Calculated properties

amorphous multicomponent oxide with In, Ga and Zn cations in a mole ratio of 5:1:3, O atom (neighbours Ga at 1.85 Å (which has 4 O), Zn at 1.97 Å (4 O), In at 2.11 Å (5 O), Zn at 2.46 Å (3 O); 3.19 Å from the defect) at an O vacancy (charge 0; the missing O was bonded to 2 In and 2 Zn; nearest metals Zn at 1.7 Å, Zn at 1.8 Å, In at 2.4 Å, In at 2.7 Å and Zn at 2.7 Å), 1 eV smearing, energy calibration from the experimental ZnO peak position
functional: r²SCAN with a full core hole
remark: not checked against measurements; a learned potential made the glass
X-ray absorption cross section at the single peak of the oxygen K edge: 1.20 Mb

amorphous In2O3 (a-In2O3), mean spectrum of 32 random O atoms, pristine, broadened by 1 eV, energies aligned to the experimental peak of ZnO
functional: r²SCAN with half a core hole
remark: not checked against measurements; a learned potential made the glass
O K-edge σ_abs at peak 1 of 2: 1.06 Mb
maximum cross-section σ_max of O K-edge absorption peak 2 of 2: 0.88 Mb

amorphous multicomponent oxide with In, Ga and Zn cations in a mole ratio of 3:1:2, O atom (neighbours Zn at 1.97 Å (which has 4 O), In at 2.10 Å (6 O), In at 2.25 Å (6 O), In at 2.60 Å (6 O)), non-defective cell, melt-quench realization 3, spectrum broadened by 1 eV, photon energies calibrated using the experimental ZnO peak
functional: r²SCAN with a full core hole
remark: not checked against measurements; a learned potential made the glass
O K-edge σ_abs at peak 1 of 2: 1.00 Mb
maximum cross-section σ_max of O K-edge absorption peak 2 of 2: 0.88 Mb

amorphous multicomponent oxide with In, Ga and Zn cations in a mole ratio of 4:1:1, O atom (neighbours Zn at 2.08 Å (which has 4 O), In at 2.09 Å (6 O), In at 2.11 Å (5 O), In at 2.21 Å (6 O)), non-defective cell, melt-quench realization 3, spectrum broadened by 1 eV, photon energies calibrated using the experimental ZnO peak
functional: r²SCAN with a full core hole
remark: not checked against measurements; a learned potential made the glass
O K-edge σ_abs at peak 1 of 2: 1.28 Mb
maximum cross-section σ_max of O K-edge absorption peak 2 of 2: 0.78 Mb

reduced-density amorphous InGaZnO4 (ρ = 5.24 g cm⁻³), O atom (of a hydroxyl; neighbours Ga at 1.89 Å (which has 4 O), Zn at 2.02 Å (4 O); H at 0.973 Å; 0.97 Å from the defect) at interstitial H (charge +1; as a hydroxyl; nearest metals Ga at 2.4 Å, Zn at 2.5 Å, Ga at 2.7 Å, Ga at 3.4 Å and Zn at 3.5 Å), 1 eV smearing, energy calibration from the experimental ZnO peak position
functional: r²SCAN with a full core hole
remark: not checked against measurements; a learned potential made the glass
O K-edge σ_abs at peak 1 of 3: 1.32 Mb
maximum cross-section σ_max of O K-edge absorption peak 2 of 3: 1.25 Mb
photoabsorption cross-section σ at the 3rd of 3 O K-edge peaks: 0.44 Mb

amorphous In-Ga-O with In:Ga = 1:1, O atom (neighbours Ga at 1.81 Å (which has 4 O), In at 2.06 Å (6 O), In at 2.30 Å (6 O); 2.9 Å from the defect) at an O vacancy (charge 0; the missing O was bonded to 1 In and 2 Ga; nearest metals Ga at 1.6 Å, In at 2.2 Å, Ga at 3.1 Å, Ga at 3.7 Å and In at 3.8 Å), 1 eV smearing, energy calibration from the experimental ZnO peak position
functional: LAK with a full core hole on r²SCAN geometries
remark: not checked against measurements; a learned potential made the glass
O K-edge σ_abs at peak 1 of 3: 1.35 Mb
maximum cross-section σ_max of O K-edge absorption peak 2 of 3: 0.80 Mb
photoabsorption cross-section σ at the 3rd of 3 O K-edge peaks: 0.41 Mb

amorphous multicomponent oxide with In, Ga and Zn cations in a mole ratio of 2:1:1, O atom (neighbours In at 2.05 Å (which has 4 O), Zn at 2.10 Å (5 O), In at 2.24 Å (6 O), In at 2.29 Å (6 O)), non-defective cell, melt-quench realization 3, spectrum broadened by 1 eV, photon energies calibrated using the experimental ZnO peak
functional: r²SCAN with a full core hole
remark: not checked against measurements; a learned potential made the glass
O K-edge σ_abs at peak 1 of 2: 1.03 Mb
maximum cross-section σ_max of O K-edge absorption peak 2 of 2: 0.73 Mb

amorphous multicomponent oxide with In, Ga and Zn cations in a mole ratio of 1:3:2, O atom (neighbours Ga at 1.82 Å (which has 4 O), Zn at 1.97 Å (4 O), In at 2.09 Å (5 O)), non-defective cell, melt-quench realization 2, spectrum broadened by 1 eV, photon energies calibrated using the experimental ZnO peak
functional: r²SCAN with a full core hole
remark: not checked against measurements; a learned potential made the glass
O K-edge σ_abs at peak 1 of 3: 0.97 Mb
maximum cross-section σ_max of O K-edge absorption peak 2 of 3: 0.81 Mb
photoabsorption cross-section σ at the 3rd of 3 O K-edge peaks: 0.47 Mb

amorphous multicomponent oxide with In, Ga and Zn cations in a mole ratio of 1:3:6, O atom (of a hydroxyl; neighbours Zn at 1.94 Å (which has 3 O), Zn at 2.01 Å (4 O), Zn at 2.15 Å (4 O); H at 0.994 Å; 0.99 Å from the defect) at interstitial H (charge +1; as a hydroxyl; nearest metals Zn at 2.4 Å, Zn at 2.5 Å, Zn at 2.5 Å, Zn at 2.6 Å and Ga at 2.8 Å), 1 eV smearing, energy calibration from the experimental ZnO peak position
functional: r²SCAN with a full core hole
remark: not checked against measurements; a learned potential made the glass
O K-edge σ_abs at peak 1 of 2: 1.01 Mb
maximum cross-section σ_max of O K-edge absorption peak 2 of 2: 1.80 Mb

amorphous multicomponent oxide with In, Ga and Zn cations in a mole ratio of 1:1:2, O atom (neighbours Ga at 1.87 Å (which has 4 O), Zn at 1.99 Å (3 O), Zn at 2.14 Å (4 O), In at 2.17 Å (6 O)), non-defective cell, melt-quench realization 2, spectrum broadened by 1 eV, photon energies calibrated using the experimental ZnO peak
functional: LAK with a full core hole on r²SCAN geometries
remark: not checked against measurements; a learned potential made the glass
O K-edge σ_abs at peak 1 of 2: 1.08 Mb
maximum cross-section σ_max of O K-edge absorption peak 2 of 2: 1.08 Mb

amorphous In-Zn-O with In:Zn = 1:3, O atom (neighbours Zn at 1.88 Å (which has 4 O), Zn at 1.98 Å (4 O), Zn at 2.05 Å (4 O), In at 2.28 Å (6 O)), non-defective cell, melt-quench realization 3, spectrum broadened by 1 eV, photon energies calibrated using the experimental ZnO peak
functional: LAK with a full core hole on r²SCAN geometries
remark: not checked against measurements; a learned potential made the glass
O K-edge σ_abs at peak 1 of 3: 0.79 Mb
maximum cross-section σ_max of O K-edge absorption peak 2 of 3: 0.86 Mb
photoabsorption cross-section σ at the 3rd of 3 O K-edge peaks: 0.40 Mb

amorphous multicomponent oxide with In, Ga and Zn cations in a mole ratio of 10:1:1, O atom (neighbours Zn at 1.94 Å (which has 4 O), Ga at 1.99 Å (5 O), In at 2.19 Å (6 O), In at 2.37 Å (6 O); 1.52 Å from the defect) at an O vacancy (charge +2; the missing O was bonded to 3 In and 1 Zn; nearest metals Zn at 2.1 Å, In at 2.2 Å, In at 2.3 Å, In at 2.3 Å and Ga at 3.4 Å), 1 eV smearing, energy calibration from the experimental ZnO peak position
functional: r²SCAN with half a core hole
remark: not checked against measurements; a learned potential made the glass
O K-edge σ_abs at peak 1 of 2: 1.46 Mb
maximum cross-section σ_max of O K-edge absorption peak 2 of 2: 0.81 Mb

amorphous In-Ga-O with In:Ga = 3:1, O atom (neighbours Ga at 1.90 Å (which has 5 O), In at 2.10 Å (5 O), In at 2.20 Å (6 O), In at 2.32 Å (6 O)), non-defective cell, melt-quench realization 3, spectrum broadened by 1 eV, photon energies calibrated using the experimental ZnO peak
functional: r²SCAN with a full core hole
remark: not checked against measurements; a learned potential made the glass
O K-edge σ_abs at peak 1 of 2: 1.11 Mb
maximum cross-section σ_max of O K-edge absorption peak 2 of 2: 0.83 Mb

amorphous In-Ga-Zn oxide (In:Ga:Zn = 1:2:1), O atom (neighbours Ga at 1.85 Å (which has 4 O), Ga at 1.89 Å (4 O), Ga at 1.91 Å (5 O)), defect-free, quenched sample 1, 1 eV broadening, energy scale calibrated to ZnO's measured peak
functional: LAK with a full core hole on r²SCAN geometries
remark: not checked against measurements; a learned potential made the glass
O K-edge σ_abs at peak 1 of 2: 1.04 Mb
maximum cross-section σ_max of O K-edge absorption peak 2 of 2: 1.19 Mb

amorphous multicomponent oxide with In, Ga and Zn cations in a mole ratio of 1:1:4, O atom (neighbours Ga at 1.90 Å (which has 4 O), Zn at 2.02 Å (5 O), Zn at 2.07 Å (4 O), Zn at 2.10 Å (5 O); 3.96 Å from the defect) at an O vacancy (charge 0; the missing O was bonded to 1 In, 1 Ga and 1 Zn; nearest metals Ga at 1.4 Å, Zn at 1.5 Å, In at 2.8 Å, Ga at 3.3 Å and Zn at 3.5 Å), 1 eV smearing, energy calibration from the experimental ZnO peak position
functional: LAK with a full core hole on r²SCAN geometries
remark: not checked against measurements; a learned potential made the glass
O K-edge σ_abs at peak 1 of 3: 1.08 Mb
maximum cross-section σ_max of O K-edge absorption peak 2 of 3: 0.78 Mb
photoabsorption cross-section σ at the 3rd of 3 O K-edge peaks: 0.51 Mb

amorphous multicomponent oxide with In, Ga and Zn cations in a mole ratio of 2:1:2, O atom (neighbours Zn at 2.00 Å (which has 4 O), In at 2.09 Å (6 O), In at 2.10 Å (5 O)), non-defective cell, melt-quench realization 1, spectrum broadened by 1 eV, photon energies calibrated using the experimental ZnO peak
functional: r²SCAN with a full core hole
remark: not checked against measurements; a learned potential made the glass
O K-edge σ_abs at peak 1 of 3: 0.67 Mb
maximum cross-section σ_max of O K-edge absorption peak 2 of 3: 0.92 Mb
photoabsorption cross-section σ at the 3rd of 3 O K-edge peaks: 0.42 Mb

amorphous In-Zn oxide (In:Zn = 1:1), O atom (neighbours Zn at 2.06 Å (which has 4 O), Zn at 2.07 Å (5 O), In at 2.07 Å (5 O), In at 2.19 Å (5 O); 2.52 Å from the defect) at an O vacancy (charge +2; the missing O was bonded to 3 In and 1 Zn; nearest metals Zn at 2.1 Å, In at 2.4 Å, In at 2.6 Å, In at 2.7 Å and Zn at 2.8 Å), 1 eV broadening, energy scale calibrated to ZnO's measured peak
functional: r²SCAN with half a core hole
remark: not checked against measurements; a learned potential made the glass
O K-edge σ_abs at peak 1 of 4: 1.21 Mb
maximum cross-section σ_max of O K-edge absorption peak 2 of 4: 0.89 Mb
photoabsorption cross-section σ at the 3rd of 4 O K-edge peaks: 0.51 Mb
absolute height of the 4th of 4 oxygen K-edge XAS peaks: 0.47 Mb

amorphous In-Ga-Zn oxide (In:Ga:Zn = 4:2:3), O atom (neighbours Ga at 1.86 Å (which has 4 O), In at 2.10 Å (6 O), In at 2.11 Å (6 O)), defect-free, quenched sample 3, rearranged to a lower form, 1 eV broadening, energy scale calibrated to ZnO's measured peak
functional: r²SCAN with half a core hole
remark: not checked against measurements; a learned potential made the glass
O K-edge σ_abs at peak 1 of 2: 0.90 Mb
maximum cross-section σ_max of O K-edge absorption peak 2 of 2: 1.14 Mb

amorphous Ga2O3, O atom (of a hydroxyl; neighbours Ga at 1.86 Å (which has 5 O), Ga at 1.95 Å (5 O); H at 0.970 Å; 0.97 Å from the defect) at interstitial H (charge +1; as a hydroxyl; nearest metals Ga at 2.3 Å, Ga at 2.3 Å, Ga at 2.8 Å, Ga at 2.8 Å and Ga at 3.2 Å), 1 eV broadening, energy scale calibrated to ZnO's measured peak
functional: r²SCAN with a full core hole
remark: not checked against measurements; a learned potential made the glass
O K-edge σ_abs at peak 1 of 2: 1.56 Mb
maximum cross-section σ_max of O K-edge absorption peak 2 of 2: 1.20 Mb

amorphous multicomponent oxide with In, Ga and Zn cations in a mole ratio of 3:1:1, O atom (neighbours Zn at 1.91 Å (which has 4 O), In at 2.02 Å (6 O), In at 2.03 Å (6 O)), non-defective cell, melt-quench realization 1, spectrum broadened by 1 eV, photon energies calibrated using the experimental ZnO peak
functional: r²SCAN with half a core hole
remark: not checked against measurements; a learned potential made the glass
O K-edge σ_abs at peak 1 of 4: 0.96 Mb
maximum cross-section σ_max of O K-edge absorption peak 2 of 4: 0.85 Mb
photoabsorption cross-section σ at the 3rd of 4 O K-edge peaks: 0.70 Mb
absolute height of the 4th of 4 oxygen K-edge XAS peaks: 0.48 Mb